Calculated properties

compound, symmetry, system, theory, remark, E_surf [J/m^2]
(110) CuAlGe surface, "F-43m, cubic", 6.1 Å film, PBEsol, -, 1.15
(10-10) Ni6Zn2Ge surface, "P-62m, hexagonal", 11.7 Å film, PBEsol, -, 2.01
(10-11) U2PN2 surface, "P-3m1, trigonal", 8.7 Å film, r2SCAN, doubtful: it includes the strain energy of another functional's geometry, 1.74
(10-10) MgScGa surface, "P6_3/mmc, hexagonal", 12.3 Å film, r2SCAN+SOC, -, 1.67
(100) YFeB surface, "P4/nmm, tetragonal", 7.0 Å film, PBEsol+SOC, -, 2.12
(110) Ti3Cu2 surface, "I4/mmm, tetragonal", 8.7 Å film, HISS, doubtful: it includes the strain energy of another functional's geometry, 1.92
(101) Ir4Rh3 surface, "I4/mmm, tetragonal", 8.0 Å film, PBEsol, -, 3.14
(100) In2TiO3 surface, "Pnma, orthorhombic", 12.0 Å film, vdW-DF-cx, doubtful: it includes the strain energy of another functional's geometry, 0.52
(10-10) TiPdAl surface, "P6_3/mmc, hexagonal", 3.8 Å film, MACE-MPA-0 (machine-learned potential), -, 1.81
(010) SnBiSe3 surface, "P2_1/m, monoclinic", 6.0 Å film, PET-OMat-S (machine-learned potential), -, 0.31
(100) TiVC surface, "I-4m2, tetragonal", 6.2 Å film, MACE-MPA-0 (machine-learned potential), -, 2.23
(110) V10Co surface, "C2/m, monoclinic", 7.7 Å film, MEAM (force field), -, 2.64